{"formula": "ZrNi2Si2", "sg": "I4/mmm, No. 139", "xc": "SevenNet-l3i5 (machine-learned potential)", "ΔEf [eV atom⁻¹]": -0.83}
{"formula": "Y4GeSe3", "sg": "P2/c, No. 13", "xc": "DFT (PBEsol)", "ΔEf [eV atom⁻¹]": -1.72}
{"formula": "Li8Sn", "sg": "I4/mmm, No. 139", "xc": "DFT (PBEsol)", "ΔEf [eV atom⁻¹]": -0.18}
{"formula": "IrCo6Ag5", "sg": "Cmmm, No. 65", "xc": "r2SCAN+rVV10", "remark": "doubtful: it includes the strain energy of another functional's geometry", "ΔEf [eV atom⁻¹]": 0.38}
{"formula": "Cd5SeTe4", "sg": "I-4, No. 82", "xc": "MACE-MPA-0 (machine-learned potential)", "ΔEf [eV atom⁻¹]": -0.52}
{"formula": "MgZnLa2Sn2", "sg": "Immm, No. 71", "xc": "r2SCAN meta-GGA", "ΔEf [eV atom⁻¹]": -0.64}
{"formula": "WMo2S4Se2", "sg": "P3m1, No. 156", "xc": "MACE-MPA-0 (machine-learned potential)", "remark": "doubtful: it includes the strain energy of another functional's geometry", "ΔEf [eV atom⁻¹]": -0.74}
{"formula": "Nb2WMoO8", "sg": "Cmmm, No. 65", "xc": "r2SCAN+D3(BJ)", "ΔEf [eV atom⁻¹]": -2.40}
{"formula": "Ba2FeF6", "sg": "I4/mmm, No. 139", "case": "in the ferromagnetic phase", "xc": "vdW-DF-cx", "remark": "doubtful: it includes the strain energy of another functional's geometry", "ΔEf [eV atom⁻¹]": -3.41}
{"formula": "BaAgCuAs2", "sg": "P4/nmm", "xc": "r2SCAN+rVV10+SOC", "ΔEf [eV atom⁻¹]": -0.62}
{"formula": "wolframite-type manganese molybdate", "xc": "AM05", "remark": "not the ground state; doubtful: it includes the strain energy of another functional's geometry", "ΔEf [eV atom⁻¹]": -1.84, "measured": "MnMoO4 (C2/m): formation enthalpy = -284.8 kcal/mol (298 K, solution calorimetry)"}
{"formula": "BaPbHgO2Br2", "sg": "Cm, No. 8", "xc": "DFT (PBEsol)", "ΔEf [eV atom⁻¹]": -1.53}
{"formula": "AgCu2AsSe4", "sg": "P-42m, No. 111", "xc": "r2SCAN meta-GGA", "remark": "doubtful: it relaxed to a cell whose proportions differ from the given one's by over 8%", "ΔEf [eV atom⁻¹]": 0.01}
{"formula": "TaW4Mo4", "sg": "I4/mmm, No. 139", "xc": "DFT (PBEsol)", "ΔEf [eV atom⁻¹]": -0.07}
{"formula": "LaAu2ZnSn", "sg": "P4/nmm, No. 129", "xc": "DFT (PBEsol)", "ΔEf [eV atom⁻¹]": -0.62}
{"formula": "V2Rh2In", "sg": "I4/mmm, No. 139", "xc": "DFT-LDA", "ΔEf [eV atom⁻¹]": -0.37}
{"formula": "RbAgHgS2", "sg": "I-4m2, No. 119", "xc": "mBEEF", "ΔEf [eV atom⁻¹]": -0.51}
{"formula": "NaAgTlAlS4", "sg": "I-4, No. 82", "xc": "WC", "remark": "doubtful: it includes the strain energy of another functional's geometry", "ΔEf [eV atom⁻¹]": -0.72}
{"formula": "Fe4Ga", "sg": "I4/m, No. 87", "xc": "DFT (PBEsol)", "ΔEf [eV atom⁻¹]": -0.05}
{"formula": "C3F3BrN2S3", "sg": "P21/m, No. 11", "xc": "SevenNet-l3i5+D3(BJ) (machine-learned potential)", "remark": "doubtful: it relaxed to a cell whose proportions differ from the given one's by over 8%", "ΔEf [eV atom⁻¹]": -0.40}
{"formula": "Y2Cu4Bi5", "sg": "I4/mmm", "xc": "DFT-LDA", "remark": "doubtful: it includes the strain energy of another functional's geometry", "ΔEf [eV atom⁻¹]": -0.21}
{"formula": "Rh5Mn", "sg": "P4/mmm, No. 123", "xc": "r2SCAN meta-GGA", "remark": "doubtful: it includes the strain energy of another functional's geometry", "ΔEf [eV atom⁻¹]": -0.04}
{"formula": "Co4CuRuAl2", "sg": "Cmmm, No. 65", "xc": "DFT-LDA", "remark": "doubtful: it includes the strain energy of another functional's geometry", "ΔEf [eV atom⁻¹]": -0.14}
{"formula": "CsMg2Hg2As3", "sg": "Pmmm, No. 47", "xc": "DFT-LDA", "remark": "doubtful: it includes the strain energy of another functional's geometry", "ΔEf [eV atom⁻¹]": -0.46}